First-principles data

Q: What does CHGNet 0.3.0 (machine-learned potential) give for ordered Sc0.5Al0.5N (space group C2/m) ((001) plane strained biaxially by +3%, remaining dimensions unchanged)?
A: The energy relative to the unstrained structure is 23.54 meV/atom and the mean in-plane stress (negative in compression) is 11.79 GPa.